Calculated properties

| Crystal | Space group | Method | Result |
|---|---|---|---|
| RhRuBaP2 | I-4m2, #119 | SevenNet-l3i5 (machine-learned potential) | average volume per atom 20.4 Å³/atom |
| AsSb3Se2Te4 | R3m, #160 | MN15 | computed direct band gap 1.242 eV |
| SrLuPt2Ga2 | P-3m1 | GGA-PBEsol | average volume per atom 20.9 Å³/atom |
| YFrSe2 | R-3m, #166 | r2SCAN+D3(BJ)-ATM | average volume per atom 33.0 Å³/atom |